First-principles data

Q: What does hybrid DFT (HSE06) give for Tl2Mn3F8 in C2/m?
A: The maximum magnitude of the atomic-sphere moment μ(Mn) is 4.26 μB.

Task: estimate the DFT (r2SCAN) result for Rb3TcO3 in Cmcm.
Answer: first-neighbor distance r(Tc–O) 1.83 Å and first-neighbor distance r(Rb–O) 2.84 Å

Task: estimate the DFT (r2SCAN) result for Pd3CuTe in P21/m.
Answer: width of the hyperbolic region 0.00 eV and interband ε_2 averaged over 800–2500 nm 40

Q: What does r2SCAN+U give for Mn3Cr3W2O16 in P1?
A: The abs(m_spin) on Cr (SOC) is 2.39 μB and the net spin magnetisation including spin-orbit coupling is 18.99 μB per formula unit.

Task: estimate the DFT (r2SCAN) result for Sr2SmCu2NbO8 in I4/mcm.
Answer: electron density-of-states effective mass 1.7 m_e, effective density of states in the conduction band at 300 K 5.6e+19 cm^-3, energy separation to the next conduction band of the same spin 0.03 eV, hole effective mass m_h* 0.63 m_e, m_h* (DOS) 3.3 m_e and effective density of states in the valence band at 300 K 1.5e+20 cm^-3

Task: estimate the r2SCAN+rVV10 shifted to the HSE06 gap result for KCeAuS3 in Cmcm.
Answer: calculated absorption onset energy minus bandgap 0.27 eV, direct optical absorption onset E_onset at 10 μm⁻¹ 2.17 eV, absorption coefficient at 589 nm from direct transitions 3.7 per μm and ideal solar cell efficiency for a 0.5 μm thick absorber with direct absorption only 18.5 %

Q: What does r2SCAN+rVV10 give for K6Te2Se in Immm?
A: The first-neighbor distance r(K–Se) is 3.33 Å and the first-neighbor distance r(K–Te) is 3.48 Å.

Q: What does r2SCAN+rVV10 give for C20H12Br2N2 in P-1?
A: The energy spacing of the two uppermost valence bands is 0.02 eV.